Simulation summary

With DFT-r2SCAN, we obtain for orthorhombic Ru$_{4}$ZnP$_{2}$ in No. 62 an electric field gradient V$_{zz}$ at Zn of -7.59 ×10²¹ V/m², an EFG asymmetry (Zn) of 0.85, an absolute value of the nuclear quadrupole coupling constant of zinc of 22.4 MHz and a highest pure quadrupole resonance frequency of zinc of 6.06 MHz.